First-principles data

monoclinic gallium oxide, defect pair of substitutional Cl on the O site and substitutional C on the O site; r2SCAN (remark: C_O–Cl_O(+5) may not be converged; the host may rearrange around C_O–Cl_O(+5)); metastable (5+/4+) defect level above the top of the valence band 1.03 eV
ordered Hf0.5Zr0.5O2 (space group #7), substitutional Y on the Zr site, modeled as an ordered alloy; PBE0; (0/-) defect level above the top of the valence band 0.96 eV